Calculated properties

| compound | case | theory | d_min(H-Rh) [Å] | Bader charge qB of the H impurity [e] | additional expansion perpendicular to the boundary plane vs. the clean boundary [Å] |
|---|---|---|---|---|---|
| H at the Σ11 (113)[1-10] symmetric tilt grain boundary in fcc Rh | interstitial, 2.78 solute atoms/nm² | r2SCAN | 1.88 | -0.09 | 0.04 |